Simulation summary

compound; system; theory; remark; minimum Si–Si bond length [Å]; maximum bond distance r_max(Si–Si) [Å]; r(Si_surf–N_ads) [Å]
p(2×2) asymmetric-dimer reconstruction of clean Si(100); "surface Si atom (bonded to 3 Si, and to N of the adsorbate; 0.2 Å below the adsorbate-free surface's top heavy atom) beside reacted Ta(NtBu)(NEt2)3 (split into C12H29N3Ta (on Si) and C4H10N (on Si)), 0.42 nm⁻² coverage"; r2SCAN+rVV10; other products may be lower; 2.37; 2.44; 1.73